First-principles data

ZnTeO3 in Pbca by r2SCAN → hole effective mass along the c axis 2.1 m₀, effective mass of holes in the b direction 3.4 m₀, hole effective mass along [100] 4.2 m₀
CdSnBrCl3 in Cmcm by r2SCAN+rVV10 → hole effective mass along the c axis 0.44 m₀, effective mass of holes in the b direction 2.8 m₀, hole effective mass along [100] 3.0 m₀
TlHg2TcCl8 in #2 by r2SCAN+rVV10 → hole mass 26° off [011] 1.4 m₀, hole mass 26° off [11−1] 3.9 m₀
AgAuHF6 in #1 by r2SCAN → hole mass 17° off [101] 4.2 m₀, hole mass 8° off [11−1] 8.9 m₀, hole mass 25° off [1−10] 22 m₀